Formula & Symmetry & Method & Shear modulus (Hill average) [GPa] & Young's modulus (Hill average) [GPa] & Highest zone-centre vibration of the computed cell [cm⁻¹] & Energy of mixing from Zn3SSe2 and Zn3STe2 in the Cc structure [meV/atom] & Poisson's ratio (Hill average) & Longitudinal speed of sound in a polycrystal [km/s] \\
\hline
triclinic Zn$_{6}$S$_{2}$TeSe$_{3}$ & P1 & Stillinger-Weber (force field) & 33.48 & 87.83 & 433.6 & 11.04 & 0.311 & 4.956 \\